Computed values

When the (11-20) surface of CuO2Br (R-3m) (4.7 Å film) is calculated with PBEsol+DMFT, the largest lasting moment of a d shell in the paramagnet is 0.584 μB, the largest instantaneous moment of a d shell is 0.951 μB and the mass enhancement of the quasiparticles is 1.985.

When the neutral indium vacancy (site 5 of 5) in In$_{5}$GaAl$_{2}$As$_{8}$ (Pm, no. 6) (32-atom cell) is calculated with DFT-r2SCAN, the mean outward shift of the defect site's first shell of neighbours is -0.297 Å and the largest shift of a host atom is 0.361 Å.

We ran DFT-r2SCAN on a phosphorus-on-tellurium substitution in Ag$_{2}$HgGeS$_{3}$Te (Cm, no. 8) (1 in 4) (remark: doubtful: the moment doesn't fit the electron count, so bands are partly filled on this k-mesh) and found that its calculated gap between filled and empty levels is 0.000 eV.

We ran DFT-PBEsol on TiPtNiZn (I-4m2) and found that its elastic constant C33 is 290.6 GPa, its elastic constant C44 is 95.91 GPa and its Poisson's ratio (Hill average) is 0.349.